DFT results

Calculations on [Hf(C10H12N2O8)(H2O)2] dissolved in water (dodecahedral, singlet, ligand bound by 2 amine N and 4 carboxyl O; ligand, in any protonation state: ethylenediaminetetraacetate) with B3LYP-D4/C-PCM with 12 explicit outer waters yield a mean bond length from Hf to the ligand's carboxyl O of 2.136 Å, a mean bond length from Hf to the ligand's amine N of 2.490 Å, a mean bond length from Hf to water of 2.242 Å, a number of hydrogen bonds donated to the outer waters of 4 and a number of hydrogen bonds accepted from the outer waters of 6.

With B3LYP-D4/C-PCM with 12 explicit outer waters, we obtain for [Hf(CHO2)(OH)3(H2O)2] dissolved in water (octahedral, singlet, ligand bound by 1 carboxyl O; ligand, in any protonation state: formate) a mean bond length from Hf to the ligand's carboxyl O of 2.190 Å, a mean bond length from Hf to hydroxide of 2.019 Å, a mean bond length from Hf to water of 2.292 Å, a number of hydrogen bonds donated to the outer waters of 6 and a number of hydrogen bonds accepted from the outer waters of 5.